DFT results

At the hybrid DFT (HSE06) level, Mg on Zr's site next to interstitial F in monoclinic ZrO2 (P21/c) (remark: Mg_Zr–F_i can rearrange into a lower defect; F_i can rearrange into a lower defect) shows a complex binding energy for (Mg<sub>Zr</sub>-F<sub>i</sub>)<sup>-3</sup> formed from Mg<sub>Zr</sub><sup>-2</sup> + F<sub>i</sub><sup>-1</sup> (energy cost of separating the pair) of -0.05 eV.
According to DFT (r2SCAN), a complex of a Ga-site vacancy and a Zn antisite on the Ga site in IGZO (P2/m) (an ordered alloy) (remark: the host may rearrange around Zn_Ga–v_Ga(0); the host may rearrange around v_Ga(0); v_Ga can rearrange into a lower defect) has a complex binding energy for (Zn<sub>Ga</sub>-V<sub>Ga</sub>)<sup>0</sup> formed from Zn<sub>Ga</sub><sup>0</sup> + V<sub>Ga</sub><sup>0</sup> (energy cost of separating the pair) of 0.79 eV.
According to hybrid DFT (HSE06), a complex of interstitial H and a N substitutional on O in monoclinic hafnium oxide (P2<sub>1</sub>/c) (remark: the host may rearrange around N_O–H_i(+5); N_O–H_i(+5) may not be converged) has a complex binding energy for (N<sub>O</sub>-H<sub>i</sub>)<sup>+5</sup> formed from N<sub>O</sub><sup>+4</sup> + H<sub>i</sub><sup>+1</sup> (energy cost of separating the pair) of -0.64 eV.
According to hybrid DFT (HSE06), a complex of a F substitutional on O and a B substitutional on Mg in periclase (magnesium oxide) (remark: B_Mg–F_O can rearrange into a lower defect; some electrons of B_Mg(-2) may be the host's own) has a complex binding energy for n-type limit, E<sub>F</sub> = E<sub>c</sub> (energy cost of separating the pair) of 1.87 eV.